Calculated properties

Task: estimate the r2SCAN+rVV10 result for Ba3UO6 (space group R-3, No. 148).
Answer: magnetic moment 0.0 μB/atom

Q: What does DFT-r2SCAN give for Gd2Ir3Si (space group R-3m, No. 166)?
A: The magnetic moment is 2.4 μB/atom.